First-principles data

r²SCAN+rVV10 on rev-vdW-DF2 geometries predicts that an ordered monolayer of the phosphonic acid C8H19O3P (R-PO(OH)2 → RPO3H* + H*, R = octyl, H* on a surface anion) on bare monoclinic ZrO2(001) (2.48 molecules per nm², 2 per cell) (remark: this kind of calculation missed its lab check; such changes were mostly too negative; the surface may rebuild to a lower form; protons moved, so the layer isn't quite the equation's product; includes a rearrangement of the surface) has a coating-induced vacuum level shift without band bending of -1.73 eV. PBEsol on r²SCAN geometries predicts that dissolved La in NbAl3 (I4/mmm) (rich limits set by the pure elements or spontaneous vacancies, ignoring other compounds) (remark: the same calculation in r2SCAN missed its lab check) has an equilibrium E_a for Al-vacancy-assisted diffusion from the ground-state site, Nb-rich of 3.10 eV and a Q (V_Al mechanism, equilibrium, Al-rich, from the most stable site) of 5.65 eV. LAK on r²SCAN geometries predicts that a Ga atom (neighbours O at 1.83, 1.86 and 1.87 Å; H at 1.57 Å; nearest metal Ga at 2.98 Å; 1.57 Å from the defect) at an O vacancy holding one H (charge -1; as H on metal; the missing O was bonded to 2 Ga and 1 Zn; nearest metals Ga at 1.7 Å, Zn at 2.0 Å, Ga at 2.5 Å, Zn at 3.0 Å and Ga at 3.1 Å) in amorphous gallium-zinc oxide (2:1 Ga:Zn) (remark: such values missed their lab check; a learned potential made the glass; metals trap two of the electrons) has a quadrupole interaction constant C_Q of the ⁷¹Ga nucleus of 15.7 MHz and an asymmetry parameter η of the electric field gradient tensor of 0.63. DFT (r2SCAN) gives Ru solute diffusion along the fcc-Rh Σ7 (321)/[-111] symmetric tilt GB (remark: this method missed its lab check; not relaxed in its magnetic state) a segregation energy relative to the most stable site in bulk Rh (negative = favourable) of -0.05 eV. DFT-PBEsol gives the V_La–Oᵢ pair in Al₂La (Fd-3m, #227) (remark: not checked against measurements) a ΔE_f relative to the most stable O site (Al-rich limit set by E_f = 0 for a native defect) of 0.29 eV, a ΔE_f relative to the most stable O site (La-rich limit set by E_f = 0 for a native defect) of 2.68 eV and a formation energy above that of the most favorable O site, for chemical potentials at the middle of their allowed range of 1.49 eV. r²SCAN on an unrelaxed geometry taken from a crystal predicts that gaseous Co(C12H12) (C12H12 has SMILES c1c[cH-]c(CCc2ccc[cH-]2)c1) (from the crystal with space group P-3c1, 18 formula units per primitive cell) has an E(S = 3/2) − E(S = 1/2) of 93 kJ/mol and an E(S = 5/2) − E(S = 1/2) of 514 kJ/mol. LAK on r²SCAN geometries predicts that an O atom (bonded to 4 Zn; 3.75 Å from the defect) at an O vacancy (charge +2; the missing O was bonded to 1 Ga and 3 Zn; nearest metals Ga at 2.1 Å, Zn at 2.2 Å, Zn at 2.3 Å, Zn at 2.4 Å and Zn at 3.7 Å) in amorphous Ga-Zn oxide (Ga:Zn = 1:1) (remark: such values missed their lab check; a learned potential made the glass; the sign means little, as η is near 1) has an oxygen-17 quadrupolar coupling C_Q of 2.35 MHz. rev-vdW-DF2 gives the reaction [CH3][N]1[SiH2]2[N]([CH3])[C]12[CH3]* → cyclo[C(CH3)(NCH3)N(CH3)SiH2]* on Ni/Si-terminated NiSi(010) (axes b < a < c) (remark: not checked against measurements; a bond is so stretched that an adsorbate may be little more than its pieces) a reaction energy at infinite separation of the adsorbed species of 0.55 eV. r²SCAN with semicore states predicts that an O atom (bonded to 2 In and 2 Zn at 1.92 to 2.28 Å) in amorphous mixed oxide of indium, gallium and zinc in the atomic proportions 2:1:3 (quenched, defect-free, sample ID 5) (remark: such values missed their lab check; a learned potential made the glass) has an oxygen-17 quadrupolar coupling C_Q of 2.16 MHz. PBEsol ΔSCF on r²SCAN geometries predicts that Sc on Hf's site next to interstitial H in HfZrO4 (Pc) (polar orthorhombic phase, Hf and Zr in alternate (001) planes, charge 0, atom: Sc with 7 O at 2.10 to 2.27 Å and 1 H at 2.37 Å, part of the defect) (remark: such values missed their lab check, which had only other elements) has a Sc 2p core-level shift with respect to Sc_Hf in the -1 charge state of 0.18 eV. ωB97M-V/C-PCM//B3LYP-D4 predicts that hydrolytic cleavage of the silicon–oxygen bond of the low-k organosilicate model compound Si(CH₃)F₂-OSiH₃ by H₃O⁺ in aqueous acid (3 additional explicit water molecules, 1 M etchant, associative mechanism) (remark: this method missed its lab check; probably too high, as the hydronium must stay beside the bond) has a Gibbs free energy of the reactant complex relative to the separated reactants at 25 °C of 45.7 kJ/mol, a ΔG of the first intermediate (adduct) vs. separated reactants at 25 °C of 99.6 kJ/mol, a ΔG‡(TS2, H transfer) measured from the separated reactants at 25 °C of 108.6 kJ/mol, a Gibbs energy ΔG of the 2nd intermediate (addition complex) relative to the infinitely separated reactants at 25 °C of 93.8 kJ/mol and a Gibbs free energy of the product complex relative to the separated reactants at 25 °C of 65.0 kJ/mol. rev-vdW-DF2//r²SCAN+rVV10 gives the removal of one surface atom as CF2(g) on diamond(111), with one H on each top C atom, after replacing 9.1 H per nm² by F (0.88 nm² surface cell) (remark: not checked against measurements; an upper bound) an E_removal (easiest site found, any ligands from the surface) of 8.36 eV.